crystal, symmetry, system, functional, remark, result
TaS2, "C2/m, no. 12", -, MS-PBEl, -, calculated band gap 0.00 eV
VSnS4, "Imma, no. 74", -, DFT-PBEsol, -, mean density of states in a window of roughly ±0.4 eV centred on EF 0.500 states/eV per atom; spin polarisation near the Fermi level 27.55 %; largest on-site spin moment 0.660 μB
Y6GaTe5, C2/m, "(010) surface, 6.4 Å film", DFT-r2SCAN, -, vacuum work function 2.96 eV
FeRh5Ga4, "P4/mmm, no. 123", "(110) surface plane, d_slab = 6.3 Å", HSEsol, -, vacuum work function 4.81 eV
Ta3Nb2TiC6, "P1, no. 1", "neutral V_C defect (site 3 of 6), calculated in a cell of 24 atoms", DFT-PBEsol, doubtful: it relaxed to a cell whose proportions differ from the given one's by over 8%, mean density of states in a window of roughly ±0.4 eV centred on EF 0.327 states/eV per atom
SrMn2F6, "P-31m, no. 162", -, DFT-r2SCAN, -, net magnetization 1.11 μB per atom
alpha-PbO2, -, "Fe_Pb defect, with 25% iron", DFT-r2SCAN, -, lattice constant a 4.918 Å; b lattice parameter 5.787 Å; c-axis length 5.265 Å; avg. dopant–NN distance (6 neighbors) 1.885 Å; lattice volume change on a per-atom basis -9.201 %
Cu3Au-type TaIr3, -, "Mn_Ta defect, 1 out of 8", DFT (LDA), -, mean density of states in a window of roughly ±0.4 eV centred on EF 0.548 states/eV per atom; spin polarisation near the Fermi level 16.75 %; total spin moment per cell 3.216 μB; largest on-site spin moment 3.114 μB